First-principles data

We ran harmonic transition-state theory on rev-vdW-DF2 on the reaction MoCl2* → MoCl* + Cl* on Mo/Si-terminated tetragonal MoSi2(110) (remark: this method missed its lab check on barriers) and found that its log10 of the forward rate constant in s⁻¹ at 200 °C is 4.2, its log10 of the forward rate constant in s⁻¹ at 300 °C is 5.7, its log10 of the forward rate constant in s⁻¹ at 400 °C is 6.8 and its log10(k_rev/s⁻¹) at 300 °C, per site at unit coverages is 10.3.
When Sc2Rh5GaB2 in No. 127 (r2SCAN lattice parameters and atomic positions) is calculated with LAK, the ρλ along the a axis at constant λ is 41.3 ×10⁻¹⁶ Ω m², the (ρ₀λ)_c, constant mean free path is 19.1 ×10⁻¹⁶ Ω m² and the constant-mean-free-path ρλ (harmonic mean over the three principal axes) is 29.8 ×10⁻¹⁶ Ω m².